PET-OMat-S+D3(BJ) (machine-learned potential) run on ZrSnS4 (P2/m), 2D slab, 1 layer finished: energy of cleavage = 0.4 J/m²